With MACE-MPA-0 (machine-learned potential), we obtain for VOF (#92) a volume per atom of 11.5 Å^3/atom.
Calculations on YGeS (#129) with DFT (r2SCAN) yield a formation enthalpy of -1.55 eV/atom.
Calculations on the (101) surface of Sr6Sb3O2 (I4/mmm) (4.9 Å film) with DFT (r2SCAN) yield a mean nearest-neighbour (NN) spacing of 2.673 Å, a slab thickness between the outermost nuclei of 3.832 Å and a closest atom–atom distance of 2.379 Å.
With r²SCAN+SOC, we obtain for Cd at the Zn position in Ti$_2$ZnSb$_3$ (#115) (1 in 4) a density of states N(E) averaged over approximately E$_F$ ± 0.4 eV of 0.619 states/eV per atom.
With DFT (r2SCAN), we obtain for In substituting for B in BaBiBS4 (P-1) (1 in 6) (remark: doubtful: two programs disagree under PBEsol) a lattice parameter a of 6.435 Å, a b lattice parameter of 7.797 Å and a length of lattice vector c of 7.979 Å.
Calculations on Mg2GeO4 (Imma) with DD-RSH-CAM yield a calculated largest eigenvalue gap in the neighborhood of the Fermi level of 7.046 eV and a calculated gap between the highest occupied and lowest unoccupied levels of 7.046 eV. Experimentally, Mg2GeO4 (spinel, Fd-3m) has an optical gap of 5.1 eV (film, spectroscopic ellipsometry).
With PET-OMAD-S (machine-learned potential), we obtain for TiIr$_5$ (#65) a Hill shear modulus of 210.6 GPa, a Young's modulus E in the Hill approximation of 521.1 GPa, a Poisson's ratio (Voigt–Reuss–Hill average) of 0.237, a longitudinal wave velocity of the polycrystalline aggregate of 5.547 km/s, a polycrystalline shear wave velocity of 3.255 km/s and a Debye temperature from elastic wave velocities of 445.2 K.
With HSEsol+SOC, we obtain for the (110) MgZrCo$_2$ surface (#225) (6.5 Å film) a density of states N(E) averaged over approximately E$_F$ ± 0.2 eV of 0.584 states/eV per atom.
Calculations on a neutral S vacancy (site 1 of 2) in Hf3S4Se2 (P31m) (27-atom cell) with v2-sregTM yield a calculated largest eigenvalue gap in the neighborhood of the Fermi level of 1.286 eV and a calculated gap between the highest occupied and lowest unoccupied levels of 0.000 eV.
Calculations on a neutral interstitial H atom in Ba$_2$FeBiO$_6$ (#139) (30-atom cell) with DFT-PBEsol (remark: not the ground state) yield a density of states N(E) averaged over approximately E$_F$ ± 0.4 eV of 0.358 states/eV per atom, a DOS spin polarization near E$_F$ of -76.03 %, a net spin magnetic moment per cell of 8.016 μB and a maximum local spin moment of 2.225 μB.
Calculations on a neutral Te antisite on the S site (site 2 of 5) in ZrMo$_3$S$_5$Te$_3$ (#156) (36-atom cell) with DFT (r2SCAN) (remark: doubtful) yield a net spin magnetic moment per cell of 2.058 μB.
With DFT-PBEsol, we obtain for a neutral Rh vacancy in MnFeRh$_4$Al$_2$ (#123) (32-atom cell) an average nearest-neighbor outward relaxation at the defect site of -0.090 Å and a max. displacement of host atoms of 0.111 Å.
Calculations on MnCoNi$_2$ (#123) with vdW-DF2 (remark: doubtful: it includes the strain energy of another functional's geometry) yield a formation enthalpy of 0.06 eV/atom.
With N12, we obtain for the (100) Cu$_2$GeS$_3$ surface (#44) (7.5 Å film) an electron affinity of 4.78 eV.
With TM, we obtain for Sb at the Ir position in RhIr$_2$Te$_6$ (#12) (1 in 12) (remark: doubtful: it includes the strain energy of another functional's geometry) an energy of substitution of 1.72 eV.
Calculations on Cd at the Pd position (7-fold site) in Sr$_3$PtPd$_8$ (#12) (1 in 24) with DFT-PBEsol yield a density of states N(E) averaged over approximately E$_F$ ± 0.4 eV of 0.608 states/eV per atom.